Formula, Symmetry, Functional, Result
C2A (Ca₂Al₂O₅), "Fmmm, #69", r²SCAN, shortest Al–O bond length 1.75 Å; shortest Ca–O bond length 2.23 Å
antiperovskite Sr₃SbN, "Pm3̄m, #221", r2SCAN+rVV10 and r2SCAN, electron Fröhlich parameter α_e 0.922; conduction-band polaron binding energy 31 meV; polaron mass for electrons 0.32 m0; Fröhlich α (holes) 1.05; hole polaron binding energy 35 meV; hole effective mass including the polaron correction 0.47 m0